HfSiC2 in P3m1 by GGA-PBE (remark: doubtful) -> hole effective mass (harmonic mean over directions) 0.850 m0
TiSnS3Se in P3m1 by r2SCAN+D3(BJ) -> hole effective mass (harmonic mean over directions) 0.500 m0
K2CuAs in Cmcm, -0.75% equibiaxial strain in (001) by GGA-PBE -> hole effective mass (harmonic mean over directions) 1.645 m0, E(ε) − E(0) 0.472 meV/atom, mean in-plane stress (negative in compression) -0.299 GPa
glaserite-type K3NaSe2O8 in P-3m1, uniaxial strain ε = +3% along [1-100] by rVV10 (remark: doubtful) -> hole effective mass (harmonic mean over directions) 4.071 m0
vacancy-ordered double perovskite cesium hexaiodoplatinate(IV), +2.4% equibiaxial strain in (111) by r²SCAN (remark: doubtful) -> hole effective mass (harmonic mean over directions) 1.029 m0
Cd6Se5Te in Cm by GGA-PBEsol -> hole effective mass (harmonic mean over directions) 0.145 m0
Li2GeWO6 in P4/m by GGA-PBE (remark: doubtful) -> hole effective mass (harmonic mean over directions) 2.247 m0
Hf3GeO8 in P-43m, -2% biaxial strain in the (111) plane by GGA-PBE (remark: doubtful) -> hole effective mass (harmonic mean over directions) 2.646 m0